{"compound": "surface reaction hfac(ads) + CH3OH(ads) → Hhfac(ads) + CH3O(ads) on Ir(100)", "system": "Hhfac: hexafluoroacetylacetone (enol), hfac: hexafluoroacetylacetonate", "method": "RPBE//rev-vdW-DF2", "activation barrier from the separately adsorbed reactants [eV]": 0.83}